Simulation summary

monoclinic K2GeOS2 [C2/m, monoclinic], (010) face | r²SCAN | γ_surf: 0.23 J/m^2
orthorhombic Sc2FeRu2Rh3B2 [Pbam, orthorhombic], (010) face | r²SCAN | γ_surf: 2.43 J/m^2
rhombohedral HfTaC2 [R-3m, rhombohedral], (10-14) face | r²SCAN | γ_surf: 1.75 J/m^2
tetragonal CuHg2AlS4 [I-42m, tetragonal], (110) face | r²SCAN | γ_surf: 0.39 J/m^2
Co2Sc2O3S2 [Imm2], (150) surface | r²SCAN | γ_surf: 0.63 J/m^2
orthorhombic Hg2CdS3 [Cmc2_1, orthorhombic], (110) face | r2SCAN+rVV10 | γ_surf: 0.37 J/m^2
MAX-phase Ta2GaC, (10-11) face | r²SCAN | γ_surf: 2.33 J/m^2
tetragonal Sr5Cu2O8 [I4/mmm, tetragonal], (101) face | r²SCAN (remark: may be polar) | γ_surf: 1.17 J/m^2
hexagonal HfNiAl [P-62m, hexagonal], (20-21) face, spin-restricted | r²SCAN | γ_surf: 2.24 J/m^2
CaSiTeO6 [P312], (0001) surface | r²SCAN | γ_surf: 1.15 J/m^2
monoclinic ordered CuGaSe1.5S0.5 [C2, monoclinic], (20-1) face | r²SCAN | γ_surf: 0.49 J/m^2
SrAg9Al2 [I41/amd], (112) surface | r²SCAN | γ_surf: 0.98 J/m^2
hexagonal Rb2S2 (rubidium disulfide) [P-62m, hexagonal], (11-20) face | r²SCAN (remark: may be polar) | γ_surf: 0.33 J/m^2
chalcopyrite zinc germanium phosphide, (100) face | r²SCAN | γ_surf: 0.98 J/m^2
MgBeSi2P4 [I-4], (110) surface | r²SCAN | γ_surf: 0.96 J/m^2
tetragonal CaB4 (calcium tetraboride) [P4/mbm, tetragonal], (100) face | r²SCAN | γ_surf: 2.14 J/m^2
orthorhombic P2O3F4 (pyrophosphoryl fluoride) [Cmcm, orthorhombic], (110) face | r2SCAN+rVV10 (remark: perhaps lowered by a distortion) | γ_surf: 0.11 J/m^2
tetragonal MnBe3 [P4/mmm, tetragonal], (112) face | r²SCAN | γ_surf: 2.71 J/m^2
cubic NaPF6 (sodium hexafluorophosphate) [Fm-3m, cubic], (100) face | r2SCAN+rVV10 | γ_surf: 0.18 J/m^2
tetragonal ZnGa2SiAs4 [I-42m, tetragonal], (110) face | r²SCAN | γ_surf: 0.75 J/m^2
rhombohedral perovskite PrNiO3, (01-12) face | r²SCAN | γ_surf: 1.77 J/m^2
tetragonal ordered Cd0.2Zn0.8Se [I-4m2, tetragonal], (001) face | r2SCAN+rVV10 | γ_surf: 0.68 J/m^2
tetragonal MgPd4Au4 [I4/mmm, tetragonal], (411) face | r²SCAN | γ_surf: 1.36 J/m^2
triclinic TiV5 [P-1, triclinic], (122) face | PBEsol | γ_surf: 2.56 J/m^2
hexagonal Fe6Al2B [P-62m, hexagonal], (21-30) face | r²SCAN | γ_surf: 2.24 J/m^2
orthorhombic VWO4 [Pbcn, orthorhombic], (111) face | r²SCAN | γ_surf: 1.39 J/m^2
tetragonal V8N [P4_2/mnm, tetragonal], (310) face | r²SCAN | γ_surf: 2.98 J/m^2
rock-salt CaO [Fm-3m], (100) surface | r²SCAN | γ_surf: 0.79 J/m^2 [lab value: CaO (Fm-3m): mean surface energy = 1.31 J/m² (296 K, total surface energy, heat of solution)]
orthorhombic AgGaO2 (silver gallium oxide) [Pna2_1, orthorhombic], (110) face | r²SCAN | γ_surf: 0.94 J/m^2
Th2NiP2 [P63/mmc], (20-23) surface, no spin | r²SCAN | γ_surf: 1.54 J/m^2
rhombohedral BaNi2(AsO4)2 [R-3, rhombohedral], (01-12) face | r2SCAN+U | γ_surf: 0.74 J/m^2
monoclinic Zn3TeS2 [Cc, monoclinic], (010) face | r²SCAN | γ_surf: 0.36 J/m^2